Computed values

Q: What does HSE06 give for Y on Al's site next to Zr on Al's site in α-Al2O3 (R-3c) (charge 0, spin 1/2, about C3 symmetry, nucleus: Zr with 6 O at 2.05 to 2.16 Å, part of the defect and with the most spin) (remark: hardly checked against measurements for such a metal; much of the isotropic part may be the PAW potential's error; the isotropic part is numerically unsure by about 3 MHz; the orbital term is left out, and may be large; the isotropic part lacks core polarization)?
A: The zirconium-91 principal hyperfine coupling (smallest in magnitude) is 22.7 MHz, the ⁹¹Zr principal hyperfine coupling constant of intermediate magnitude is 73.0 MHz and the largest-magnitude principal value of the ⁹¹Zr hyperfine tensor is 73.0 MHz.

Task: estimate the r2SCAN result for the Ti-S pair (Ti on Ru's site and S on Ru's site) in Ru (P63/mmc) (96-site supercell, 2.60 Å apart, on lattice sites 2.71 Å apart, sharing 2 host neighbours).
Answer: relaxation volume difference ΔΩ_rel (pair minus sum of isolated defects) 0.1 Å³, maximum displacement d_max of the host atoms 0.10 angstrom, Bader charge on Ti 1.42 e, nearest Ti–Ru separation 2.65 angstrom, off-centre shift of titanium relative to its lattice site 0.07 angstrom and Bader charge on S -0.62 e

Task: estimate the PBE0-D3(BJ) on r2SCAN+rVV10 geometries result for the reaction Si-O + HCl → Si-Cl + H-O of one molecule with one Si-O bond in H-containing amorphous SiOCN (11 at.% H, simulated as Si40O40N18C10H14) (average of 3 typical bonds) (remark: barely checked against measurements; the glass is a bond-switching model; probably about 0.2 eV too low, to judge by coupled cluster on molecules; many such bonds gave no path; at some sites the attacked bond doesn't fully break; at some sites a higher saddle may lie on the way).
Answer: TS energy (relative to the isolated molecule and bare glass) 1.79 eV and barrier to reaction from the molecule's energetically most favourable state beside the bond 1.98 eV

Task: estimate the ωB97M-V//r2SCAN+rVV10 result for the reaction In* + 3 F* + 2 Hacnac(g) → In vacancy + InF(acnac)2(g) + 2 HF(g) (acnac = 4-iminopent-2-en-2-olate) at a top In atom (originally bonded to 6 F) on (01-12) surface of InF3 (1.17 nm² slab cell) (remark: r2SCAN+rVV10 missed its lab check on which materials etch).
Answer: overall reaction energy, normalised to the number of atoms removed 3.54 eV